Calculated properties

trigonal CdSe3TeZn3 [#156]; r2SCAN; density 5.440 g/cm³; mean distance to the nearest neighbour 2.506 Å; lattice constant a 4.158 Å; lattice constant c 13.72 Å; mean distance from the Cd site to its 4 nearest neighbours 2.623 Å
monoclinic Ag4S3Se [#6]; r2SCAN; density 6.250 g/cm³; mean distance to the nearest neighbour 2.465 Å; lattice constant a 6.657 Å; lattice constant b 3.660 Å; lattice constant c 7.202 Å; β of the conventional cell 113.3 °
cubic AlCdLaY [#216]; r2SCAN; density 5.630 g/cm³; mean distance to the nearest neighbour 3.276 Å; lattice constant a 7.567 Å; mean distance from the Cd site to its 8 nearest neighbours 3.276 Å
zinc-blende ZnSe [F-43m], -1.5% uniaxial strain along [001]; r2SCAN; density 5.293 g/cm³; mean distance to the nearest neighbour 2.450 Å; shortest distance from Zn to its first shell of neighbours 2.450 Å; longest distance from Zn to its first shell of neighbours 2.450 Å; mean transverse strain 0.563 % [experimental value: unstrained ZnSe (F-43m): density 5.27 g/cm³ (300 K)]
orthorhombic BaNi2Si2Sr [#74]; r2SCAN; density 4.366 g/cm³; mean distance to the nearest neighbour 2.607 Å; lattice constant a 5.698 Å; lattice constant b 5.709 Å; lattice constant c 18.64 Å; mean distance from Ba to its 13 nearest neighbours 3.635 Å
tetragonal AuNi2 [#139]; r2SCAN; density 13.46 g/cm³; mean distance to the nearest neighbour 2.493 Å; lattice constant a 2.748 Å; lattice constant c 10.27 Å; mean distance from the Ni site to its 12 nearest neighbours 2.612 Å
trigonal CaInP [#156]; r2SCAN; density 3.952 g/cm³; mean distance to the nearest neighbour 2.744 Å; lattice constant a 4.055 Å; lattice constant c 5.485 Å; mean distance from the Ca site to its 3 nearest neighbours 2.845 Å
monoclinic AsCd3ClI2 [#6]; HSE06; density 4.591 g/cm³; mean distance to the nearest neighbour 2.669 Å; lattice constant a 7.406 Å; lattice constant b 4.521 Å; lattice constant c 7.577 Å; β of the conventional cell 91.03 °
trigonal Nb4S3Se5 [#156], -1.2% [1-100] uniaxial strain; r²SCAN+D3(BJ); density 5.652 g/cm³; mean distance to the nearest neighbour 2.526 Å; shortest distance from Se to its first shell of neighbours 2.578 Å; longest distance from Se to its first shell of neighbours 2.609 Å; mean transverse strain 0.297 %
tetragonal AsSbSc2 [#123]; PBEsol; density 5.342 g/cm³; mean distance to the nearest neighbour 2.813 Å; mean distance from Sb to its 6 nearest neighbours 2.814 Å; mean distance from As to its 6 nearest neighbours 2.814 Å
ScNiCuAl [F-43m]; r2SCAN; density 5.722 g/cm³; mean distance to the nearest neighbour 2.635 Å; lattice constant a 6.086 Å; mean distance from the Sc site to its 8 nearest neighbours 2.635 Å
K3AgO2 [Ibam]; r2SCAN; density 3.497 g/cm³; mean distance to the nearest neighbour 2.375 Å; lattice constant a 6.033 Å; lattice constant b 11.89 Å; lattice constant c 6.808 Å; mean distance from the K site to its 4 nearest neighbours 2.726 Å [experimental value: K3AgO2 (P212121): density 3.45 g/cm³ (single crystal)]